Computed values

| Formula | Case | Theory | Remark | Shortest bond length Ni-Si [Å] | Longest bond length Ni-Si [Å] | Bond length Ni-N (to the adsorbate) [Å] |
|---|---|---|---|---|---|---|
| bare NiSi(010), in the setting Pnma, whose b is the shortest axis | surface Ni atom (bonded to 4 Si, and to N of the adsorbate; 0.2 Å above the adsorbate-free surface's top heavy atom) beside intact adsorbed NF3, coverage 0.89 per nm² | r²SCAN+rVV10 | the thin slab distorts; the surface is metastable, as it has a lower form; at best metastable, as a reacted form is lower | 2.25 | 2.36 | 2.04 |